Computed values

InAsO<sub>4</sub> [I4<sub>1</sub>/a] by r2SCAN meta-GGA -> in-plane (ab) electron effective mass 0.23 mₑ, electron effective mass along the c axis 0.25 mₑ